When the (001) surface plane of SrCoAl in P4/nmm is calculated with r2SCAN, the electron work function is 2.1 eV. We ran r2SCAN+rVV10 on LiIn2GaSb2Te2 in P-4m2 and found that its ρ is 5.22 g cm⁻³, its energy relative to the most stable decomposition products is 14 meV per atom and its cohesive energy is 3.03 eV/atom. When the (100) surface of Cu2HgSnTe2S2 in C2 is calculated with r2SCAN+rVV10, the ionization potential is 4.9 eV. We ran r2SCAN on Hf2TaNbC4 in P2/m and found that its shear modulus is 214 GPa and its Young's modulus (Y) is 514 GPa. We ran r2SCAN on Ta2FeNiGe2 in I-42d and found that its formation enthalpy is -0.4 eV/atom. When TiSi2AsPS2 in Pnma is calculated with r2SCAN, the ρ is 2.97 g cm⁻³, the energy relative to the most stable decomposition products is 42 meV per atom and the cohesive energy is 4.45 eV/atom. When Ba4SiSb4 in P4_2/nmc is calculated with HSE06, the calculated smallest valence-to-conduction band separation at the same k-point is 0.56 eV. When L21 Pd2MnSb is calculated with r2SCAN, the formation enthalpy is -0.4 eV/atom.